{"formula": "rhombohedral V2Co3Zn2", "sg": "R-3m", "xc": "DFT (r2SCAN)", "magnetic moment [μB/atom]": 0.00}